{"formula": "Fe2NiPt", "sg": "P4/mmm", "case": "(101) surface", "xc": "r2SCAN meta-GGA", "surface energy [J/m2]": 2.2}
{"formula": "Hf1 O6 Pd2", "sg": "Pmn21, #31", "xc": "r2SCAN meta-GGA", "formation energy [eV/atom]": -1.5}